Calculated properties

According to rev-vdW-DF2, the reaction MoCp2Cl2* → MoCp2Cl* + Cl* on Mo(110) precovered with 1.7 (Cp) per nm² (1.75 nm² cell) (remark: this method missed its lab check on clean surfaces' barriers; an adsorbed state may be short-lived; the path may rise further; only an estimate, as no saddle converged; further bonds break past the saddle) has an E$_a$ from the adsorbed reactant of 0.40 eV.
At the r2SCAN+rVV10//rev-vdW-DF2 level, N$_2$H$_4$* → 2 NH$_2$* on CO-precovered Ir(111) (7.8 CO/nm²) (surface cell area 1.03 nm²) (remark: the same calculation in rev-vdW-DF2 missed its lab check on clean surfaces' barriers; the layer rearranges into a higher form than its reference, and a lower one may exist; the saddle is mainly another motion than the bond's breaking) shows an E$_a$ from the adsorbed reactant of 0.71 eV, an E$_a$ of the reverse step, with the products adsorbed apart as the reference of 1.56 eV and a change in transition-state energy from the clean surface, with both energies relative to the gas of 0.64 eV.
According to RPBE//rev-vdW-DF2, the reaction chd* → cyclo[CH2CHCHCHCHCH]* + H* on Ru(0001) precovered with 2.5 acac per nm² (1.59 nm² cell, acac: acetylacetonate, chd: 1,3-cyclohexadiene) (remark: the reactant is unbound in this method, so this means little) has an E$_a$ from the adsorbed reactant of 0.03 eV.
At the RPBE//rev-vdW-DF2 level, HCOOH* → COOH* + H* on Cp-precovered Rh(211) (1.7 Cp/nm²) (surface cell area 1.78 nm²) (remark: the barrier may be too high, as the path starts above the reactants' lowest state; the layer rearranges into a higher form than its reference, and a lower one may exist; the search may have missed a lower arrangement of the layer; the saddle is mainly another motion than the bond's breaking) shows an E$_a$ from the adsorbed reactant of 0.73 eV and an E$_a$ of the reverse step, with the products adsorbed apart as the reference of 1.51 eV.